Simulation summary

* Zn<sub>3</sub>HgSTe<sub>3</sub> (space group P3m1, No. 156): Stillinger-Weber (force field) volume per atom 27.1 Å³ per atom
* TiZrRb<sub>4</sub>Sb<sub>4</sub> (space group I222, No. 23): PBEsol volume per atom 40.8 Å³ per atom